CdZnAl4O8 (F-43m), at 20 GPa / CHGNet 0.3.0 (machine-learned potential) / volume per atom 9.4 Å^3/atom
Pb2SnTiO6 (P4mm), -2% biaxial strain in the (001) plane / DFT (r2SCAN) / strain energy per atom 7.218 meV per atom / mean in-plane normal stress in the tension-positive convention -3.605 GPa
TlBiOSe (C2/m) / MACE-MPA-0 (machine-learned potential) / ΔH_f -0.70 eV/atom
Li7Sn2 (Cmmm) / DFT-PBE / bulk elastic modulus 28 GPa
TiPbPBr, 2D sheet / hybrid DFT (HSE06) / maximum site-projected spin moment 0.963 Bohr magnetons
Rb2La2Sb2O (Imm2), on the lattice of K2La2Sb2O / PBE+D3(BJ) / computed band gap 0.00 eV
HfZrSe4, sheet / LAK / E_vac − E_VBM 5.85 eV
Mn2Pd3Ag3 (I4mm), -1.5% uniaxial strain along [001] / DFT-PBE / computed band gap 0.00 eV